Q: What does PBE+D3(BJ) give for LiAgF2 (space group R-3m) (remark: doubtful: it includes the strain energy of another functional's geometry)?
A: The energy of formation is -1.97 eV/atom.